Within r2SCAN meta-GGA, Al4Ni9Ta3 (Pm-3m) is found to have a calculated band gap of 0.00 eV. SnSc2Au2S4 (Cm) was studied in r2SCAN+rVV10, where its formation energy equals -1.30 eV per atom. Within r2SCAN+rVV10, Al3CdSb5 (P2/c) is found to have a volume of 30.8 Å³ per atom. In2GeTe4 (P1) was studied in r2SCAN+rVV10, where its volume equals 33.3 Å³ per atom.